First-principles data

Within r2SCAN+rVV10, the reaction C-C + HBr → C-Br + H-C of one molecule with one C-C bond in hydrogenated amorphous carbon (a-C:H) with 36% H (modelled as C96H54) (at one 1.58 Å bond picked for a low transition state, with the attacked C bonded to 4 C, and the leaving C to 1 H and 2 C at angles of 110° and 125° to the bond, in the product) (remark: the glass is a bond-switching model) is found to have a distance from the attacked C to the leaving C of 2.82 Å, a distance from the attacked C to the molecule's Br of 2.16 Å, a distance from the molecule's Br to the transferred H of 2.66 Å and a distance from the leaving C to the transferred H of 1.08 Å.